{"compound": "gaseous TiF4", "system": "name: titanium tetrafluoride", "method": "ωB97M-V//ωB97X-D3(BJ)", "vertical ionization energy [eV]": 15.35}
{"compound": "gaseous AsHF", "system": "name: fluorohydridoarsenic", "method": "ωB97M-V//ωB97X-D3(BJ)", "remark": "not checked against measurements", "vertical ionization energy [eV]": 9.26, "adiabatic ionization energy [eV]": 9.18, "vertical electron affinity [eV]": 1.08, "adiabatic electron affinity [eV]": 1.21, "anion vertical detachment energy [eV]": 1.28}